- pyrite-type PdN2, Zr on the Pd site (ZrPd), 1 out of 16: r2SCAN meta-GGA a-axis length 4.999 Å, mean dopant-site bond length (CN = 6) 2.260 Å, ΔV_atom/V_atom -0.992 %
- SrB2C2(1 0 1) surface (space group I4/mcm, no. 140), 8.9 Å thick: HSE06 hybrid DFT γ_surf 1.3 J m-2
- ordered W0.875Mo0.125 (space group Im-3m, no. 229): r2SCAN meta-GGA a-axis length 6.333 Å
- Rh2HfLa (space group P4/mmm, no. 123), neutral Rh vacancy (VRh), vs. pure elements, 32 atoms/cell: r2SCAN meta-GGA formation energy 1.9 eV
- La4N2SSe2 (space group C2/m), (010) surface, 4.0 Å film: DFT (PBEsol) ionization potential 3.5 eV
- CuCo3TaTi (space group R3m, no. 160), Hf on the Ti site (HfTi), 1 out of 4: HSE12 (remark: doubtful: the cells may differ in a second way, such as a distortion that only some of them made, so their differences needn't come from the stated change) density of electronic states g(E) within roughly 0.4 eV on either side of the Fermi level 0.448 states/eV per atom
- AgCrTe2 (space group R-3m), (10-10) surface, 3.4 Å film: HSE06 hybrid DFT (remark: doubtful: it includes the strain energy of another functional's geometry) γ_surf 0.5 J m-2
- Ti2ZrBa3O9 (space group P-3m1, no. 164), neutral Zr on the Ba site (ZrBa) (site 2 of 2), vs. pure elements, 30 atoms/cell: PET-OMat-S (machine-learned potential) (remark: doubtful: the cell's symmetry or starting geometry may have kept it from a lower structure) formation energy 4.0 eV
- Ti4N2PSb (space group P-6m2, no. 187): DFT-LDA density of electronic states g(E) within roughly 0.4 eV on either side of the Fermi level 0.550 states/eV per atom
- La4Ba (space group I4/mmm, no. 139): r2SCAN meta-GGA a-axis length 3.818 Å, c-axis length 28.08 Å, ρ 5.623 g cm⁻³, nearest-neighbor distance averaged over all atoms 3.664 Å, smallest interatomic separation 3.625 Å
- NiSi (space group Pmmn, no. 59), Mo on the Ni site (MoNi), 1 out of 16: r2SCAN meta-GGA density of electronic states g(E) within roughly 0.4 eV on either side of the Fermi level 0.239 states/eV per atom
- Ir3HfB4 (space group P63/m, no. 176), neutral Ir on the Hf site (IrHf), supercell of 32 atoms: r2SCAN meta-GGA mean radial shift ⟨Δr⟩ of the defect's first neighbours (negative if inward) -0.028 Å, max. displacement of host atoms 0.206 Å
- PdMoHf2 (space group Fm-3m, no. 225), neutral Pd vacancy (VPd), supercell of 32 atoms: HSE06 hybrid DFT density of electronic states g(E) within roughly 0.4 eV on either side of the Fermi level 0.428 states/eV per atom
- AsSeCl (space group P3m1), sheet, 2 layers: rev-vdW-DF2 (remark: doubtful) ionization potential 4.8 eV
- Te3As4 (space group C2/m), neutral As vacancy (site 3 of 4), 42-atom cell: vdW-DF2 density of electronic states g(E) within roughly 0.4 eV on either side of the Fermi level 0.288 states/eV per atom
- WPd12 (space group Im-3), (001) surface, 3.7 Å film: BLYP work function 4.4 eV
- AuCuV (space group Ama2, no. 40): vdW-DF2 density of electronic states g(E) within roughly 0.4 eV on either side of the Fermi level 0.907 states/eV per atom
- MnLi3O4 (space group Pmn21, no. 31), F on the O site (FO) (site 1 of 3), with 12.5% fluorine: optB88-vdW net spin magnetic moment per cell 5 μ_B, max. atomic spin moment m_s 2.532 μ_B
- SnGe8C (space group Cm, no. 8), neutral Ge vacancy (VGe) (site 5 of 8), vs. pure elements, 30 atoms/cell: DFT (PBEsol) (remark: doubtful: the reference from which the result counts may be unsound) formation energy 0.1 eV
- AlCaF6(0 0 1) surface (space group Fm-3m, no. 225), 12.1 Å thick: r2SCAN+D4 work function 9.7 eV
- PtCoW2(1 0 0) surface (space group I4/mmm, no. 139), 7.5 Å thick: DFT (PBEsol) density of electronic states g(E) within roughly 0.2 eV on either side of the Fermi level 0.899 states/eV per atom
- Sn2CuAg8 (space group C2/m, no. 12): HSEsol density of electronic states g(E) within roughly 0.4 eV on either side of the Fermi level 0.234 states/eV per atom
- TiIn2O5 (space group Cmcm, no. 63), S on the O site (SO) (2-fold site), 1 out of 30: DFT (PBEsol) calculated max. energy gap near E_F 2.171 eV, calculated HOMO-LUMO gap 2.171 eV
- Al3Cu2Co(11-20) surface (space group P3m1, no. 156), 8.2 Å thick: DFT (PBEsol) calculated bandgap 0.0 eV